We ran DFT (LDA) on the antipolar Pbca phase of ZrO2 with Ga and Nb substituted on 12.5% and 12.5% of the cation sites, respectively (cell and ions relaxed to zero stress, single Zr24Ga4Nb4O64 SQS cell) (remark: not checked against measurements) and found that its shortest pseudocubic lattice parameter is 4.935 Å, its length of the middle pseudocubic axis is 4.990 Å and its long-axis lattice parameter of the pseudocubic cell is 5.154 Å. When antipolar orthorhombic (Pbca) Hf0.5Zr0.5O2 with Ga on 18.8% of the cation sites and compensating vacancies on 4.69% of the O sites (stress-free, one quasi-random Hf13Zr13Ga6O61 cell) is calculated with DFT-r2SCAN (remark: not checked against measurements), the shortest pseudocubic lattice parameter is 5.012 Å, the length of the middle pseudocubic axis is 5.056 Å and the long-axis lattice parameter of the pseudocubic cell is 5.190 Å. We ran DFT-r2SCAN on P42/nmc tetragonal Hf0.5Zr0.5O2, Al on 6.25% of cation sites, compensating O vacancies on 1.56% of O sites (lattice-matched to the polar phase's (001) plane under -3% biaxial strain, own minimum-energy orientation, cation disorder from a single Hf15Zr15Al2O63 SQS) (remark: not checked against measurements; the tetragonal cell is distorted, and is tetragonal only on average) and found that its shortest pseudocubic lattice parameter is 4.879 Å, its length of the middle pseudocubic axis is 5.103 Å and its long-axis lattice parameter of the pseudocubic cell is 5.288 Å. We ran r2SCAN+rVV10 on Hf0.5Zr0.5O2:Ga (6.25 cat%) in the monoclinic P21/c phase with compensating V_O on 1.56% of sites (lattice-matched to the polar phase's (111) plane under -2% biaxial strain, own minimum-energy orientation, cation disorder from a single Hf15Zr15Ga2O63 SQS) (remark: not checked against measurements; the monoclinic phase is strongly distorted) and found that its shortest pseudocubic lattice parameter is 5.032 Å, its length of the middle pseudocubic axis is 5.150 Å and its long-axis lattice parameter of the pseudocubic cell is 5.319 Å. We ran r2SCAN+rVV10 on ZrO2:Ba (3.12 cat%) in the monoclinic P21/c phase with compensating V_O on 1.56% of sites (lattice-matched to the polar phase's (001) plane under -1% biaxial strain, own minimum-energy orientation, cation disorder from a single Zr31BaO63 SQS) (remark: not checked against measurements) and found that its shortest pseudocubic lattice parameter is 5.012 Å, its length of the middle pseudocubic axis is 5.238 Å and its long-axis lattice parameter of the pseudocubic cell is 5.323 Å. We ran DFT-PBEsol on HfO2 in the antipolar orthorhombic phase, space group Pbca (No. 61) (film constrained in plane to the (111) net of the polar phase, biaxially strained by +1%, in its own energetically favored orientation) (remark: not checked against measurements) and found that its shortest pseudocubic lattice parameter is 5.022 Å, its length of the middle pseudocubic axis is 5.063 Å and its long-axis lattice parameter of the pseudocubic cell is 5.243 Å. When Hf0.5Zr0.5O2:La (6.25 cat%) in the monoclinic P21/c phase with compensating V_O on 1.56% of sites (lattice-matched to the polar phase's (111) plane under 0% biaxial strain, own minimum-energy orientation, cation disorder from a single Hf15Zr15La2O63 SQS) is calculated with r2SCAN+rVV10 (remark: not checked against measurements; the monoclinic phase is strongly distorted), the shortest pseudocubic lattice parameter is 4.951 Å, the length of the middle pseudocubic axis is 5.094 Å and the long-axis lattice parameter of the pseudocubic cell is 5.297 Å. When tetragonal (P42/nmc) ZrO2 with Mg on 3.12% of the cation sites and W on 3.12% of the cation sites (stress-free, one quasi-random Zr30MgWO64 cell) is calculated with DFT (LDA) (remark: not checked against measurements), the shortest pseudocubic lattice parameter is 5.030 Å, the length of the middle pseudocubic axis is 5.030 Å and the long-axis lattice parameter of the pseudocubic cell is 5.107 Å. We ran r2SCAN+rVV10 on Hf0.25Zr0.75O2 (Pbcn, SG 60) with cerium at 3.12% of cation sites (cell and ions relaxed to zero stress, single Zr24Hf7CeO64 SQS cell) and found that its shortest pseudocubic lattice parameter is 5.017 Å, its length of the middle pseudocubic axis is 5.195 Å and its long-axis lattice parameter of the pseudocubic cell is 5.637 Å. We ran r2SCAN+rVV10 on silicon-doped Hf0.5Zr0.5O2, antipolar orthorhombic phase (Pbca), dopant concentration 3.12% of cation sites (cell and ions relaxed to zero stress, single Zr16Hf15SiO64 SQS cell) (remark: not checked against measurements) and found that its shortest pseudocubic lattice parameter is 5.002 Å, its length of the middle pseudocubic axis is 5.065 Å and its long-axis lattice parameter of the pseudocubic cell is 5.223 Å. When Ce-doped tetragonal Hf0.5Zr0.5O2 (P42/nmc) with 12.5% of the cation sites substituted (cell and ions relaxed to zero stress, single Hf14Zr14Ce4O64 SQS cell) is calculated with r2SCAN+rVV10, the shortest pseudocubic lattice parameter is 5.109 Å, the length of the middle pseudocubic axis is 5.113 Å and the long-axis lattice parameter of the pseudocubic cell is 5.220 Å. We ran DFT (LDA) on Si:HfO2, tetragonal P42/nmc, 12.5% cation-site substitution, dopants ordered into adjacent cation planes in turn perpendicular to the polar-phase c axis (unstrained Hf28Si4O64 supercell) (remark: not checked against measurements; the tetragonal cell is distorted, and is tetragonal only on average) and found that its shortest pseudocubic lattice parameter is 4.953 Å, its length of the middle pseudocubic axis is 4.957 Å and its long-axis lattice parameter of the pseudocubic cell is 5.149 Å. We ran r2SCAN+rVV10 on gallium-doped Hf0.5Zr0.5O2, antipolar orthorhombic phase (Pbca), 6.25% of cation sites doped, 1.56% of oxygen sites vacant as compensation (cell and ions relaxed to zero stress, single Hf15Zr15Ga2O63 SQS cell) (remark: not checked against measurements) and found that its shortest pseudocubic lattice parameter is 5.003 Å, its length of the middle pseudocubic axis is 5.065 Å and its long-axis lattice parameter of the pseudocubic cell is 5.219 Å. When tetragonal (P42/nmc) ZrO2 with Si on 6.25% of the cation sites and uncompensated vacancies on 1.56% of the O sites (stress-free, one quasi-random Zr30Si2O63 cell) is calculated with DFT-r2SCAN (remark: not checked against measurements), the shortest pseudocubic lattice parameter is 5.072 Å, the length of the middle pseudocubic axis is 5.076 Å and the long-axis lattice parameter of the pseudocubic cell is 5.224 Å. When nickel-doped ZrO2, antipolar orthorhombic phase (Pbca), 9.38% of cation sites doped, 4.69% of oxygen sites vacant as compensation (cell and ions relaxed to zero stress, single Zr29Ni3O61 SQS cell) is calculated with DFT-PBEsol (remark: not checked against measurements), the shortest pseudocubic lattice parameter is 5.039 Å, the length of the middle pseudocubic axis is 5.109 Å and the long-axis lattice parameter of the pseudocubic cell is 5.178 Å. When tetragonal (P42/nmc) HfO2 with Ba on 3.12% of the cation sites and compensating vacancies on 1.56% of the O sites (clamped to the polar phase's (111) plane at -2% biaxial strain, in its own lowest orientation, one quasi-random Hf31BaO63 cell) is calculated with r2SCAN+rVV10 (remark: not checked against measurements; the tetragonal cell is distorted, and is tetragonal only on average), the shortest pseudocubic lattice parameter is 5.076 Å, the length of the middle pseudocubic axis is 5.091 Å and the long-axis lattice parameter of the pseudocubic cell is 5.123 Å.